Computed values

rhombohedral HgZn<sub>3</sub>SeTe<sub>3</sub> [R3m] / N12 / theoretical band gap 0.00 eV
monoclinic AuPS<sub>2</sub> [Pm], (100) plane strained biaxially by +1% / HSE06+D3 / lowest optical phonon at the zone centre (negative if imaginary) 106.2 cm⁻¹
monoclinic HgAl<sub>2</sub>Se<sub>2</sub>Te<sub>2</sub> [C2] / evGW0@r2SCAN / theoretical band gap 2.33 eV
tetragonal InGa<sub>2</sub>P<sub>3</sub> [I-4m2], (001) plane strained biaxially by +1.2% / DFT (PBEsol) / lowest optical phonon at the zone centre (negative if imaginary) 73.98 cm⁻¹ / mean lattice thermal conductivity at 300 K 44.32 W/(m K) / lattice thermal conductivity across the c axis at 300 K 50.36 W/(m K) / mean lattice thermal conductivity at 300 K with a single isotope of each element 46.22 W/(m K)